Within PET-OMat-S (machine-learned potential), ScGaAl2N4 in Cmmm (-1.2% uniaxial deformation along [100]) is found to have a volume of 9.6 Å³ per atom. W10CuAg in Immm was studied in HSE, where its volume equals 15.8 Å³ per atom. Within optB88-vdW, IrCuAl2 in Fm-3m is found to have a volume of 13.9 Å³ per atom. Within r²SCAN, Na2TaBiO6 in R3 ((0001) plane strained biaxially by +1.6%) is found to have a volume of 12.6 Å³ per atom.